Simulation summary

Calculations on a Ga-for-Al substitution (Ga(Al)) in CsCl-type AlRu with r²SCAN (remark: not checked against measurements) yield a one third of the trace of the isotropic elastic dipole tensor, Tr(P)/3 (positive if the defect expands the lattice) of 0.5 eV. Calculations on the gas-phase dissociation Si2H5(NiPr2)⁻ → SiH3SiH2NCH(CH3)2 + iPr⁻ (parent molecule: (diisopropylamino)disilane) with ωB97M-V//ωB97X-D3(BJ) (remark: not checked against measurements; the ion is at best metastable) yield an energy change on dissociation at 0 K of 3.06 eV. Calculations on the gas-phase silylation MoO2Cl2 + Si2H6 → MoO2(SiH3)Cl + SiH3Cl with PW6B95-D3(BJ)//ωB97X-D3(BJ) (remark: not checked against measurements; a species has a lower, rearranged form) yield a ΔH of reaction at 298 K of 22.8 kJ/mol. Calculations on Ti(NEt2)4 adsorbed on hydroxylated α-Al2O3(0001), with 15.3 bridging OH per nm² (coverage 0.73 per nm², intact) with r2SCAN+rVV10 yield an adsorbate net charge from Bader analysis of 0.01 e and an adsorbate-induced shift of the vacuum level of -0.08 eV. With r2SCAN+rVV10, we obtain for a short-circuited Re(0001)/wurtzite Al₀.₆₇Sc₀.₃₃N(0001)/Re(0001) capacitor (8 cation planes thick, ordered alloy with zigzag chains of the rarer cation, hcp Re strained to fit the film, abrupt single-domain model, at the interface that the polarization points away from) (remark: not checked against measurements) a number of contacts from film Sc to electrode Re, normalized by interface area of 14.5 per nm², a min. contact length (film Sc to electrode Re) of 2.80 Å and an average Sc(film)–Re(electrode) contact distance of 3.18 Å. Calculations on monoclinic (P21/c) HfO2 with Ce on 12.5% of the cation sites, with the dopants clustered on neighbouring sites (stress-free, Hf28Ce4O64 cell) with HSE06 on r2SCAN+rVV10 geometries (remark: not checked against measurements) yield a theoretical band gap (counting any defect levels) of 3.95 eV. With HSE06 on r2SCAN geometries, we obtain for an In atom (neighbours O at 2.08, 2.11, 2.16, 2.21, 2.23 and 2.51 Å; nearest metal Zn at 3.00 Å; 3.27 Å from the defect) at interstitial H (charge 0; as H on metal; nearest metals Zn at 1.8 Å, Zn at 1.8 Å, In at 2.9 Å, In at 3.0 Å and Zn at 3.2 Å) in a-InZnO (In:Zn = 1:1) (remark: a learned potential made the glass; the structure isn't a minimum in HSE06; this form is never the stable one in HSE06) a site-projected s spin magnetisation (PAW sphere) of -0.002 electrons, a p-electron spin moment of the atom within its PAW sphere of -0.002 electrons and a spin-up minus spin-down d occupation in the atom's PAW sphere of 0.000 electrons. With r2SCAN+rVV10, we obtain for B1-phase AlN with Zr occupying 6.25% of the cation sites and 2.08% of the cation sites vacant for charge compensation (zero stress, one Al₄₄Zr₃N₄₈ special quasirandom structure (SQS)) (remark: not checked against measurements) a unit-cell parameter a of 4.087 Å.